Computed values

Crystal & Space group & System & Method & Result \\
\hline
Pb2AlNbO6 & P4/mmm & +1% isotropic strain within the (001) plane & LDA & cell parameter a 3.954 Å; lattice parameter c 7.677 Å; calculated density 8.720 g/cc; mean nearest-neighbour distance 2.069 Å; shortest center-to-vertex distance in the Al coordination polyhedron 1.882 Å; maximum distance from Al to its first-shell neighbors 1.977 Å \\
Rb5F4I & P4/mmm & at 1.5 GPa & PBE & cell parameter a 8.785 Å; lattice parameter c 3.716 Å; calculated density 3.649 g/cc; mean nearest-neighbour distance 2.970 Å; mean F-site bond distance (CN = 11) 3.338 Å \\